Within r2SCAN+D3(BJ), CdMgSi2As4 [I-4] (remark: doubtful: it includes the strain energy of another functional's geometry) is found to have an energy of mixing from CdSiAs2 and MgSiAs2 in the I-42d structure of -1.644 meV/atom.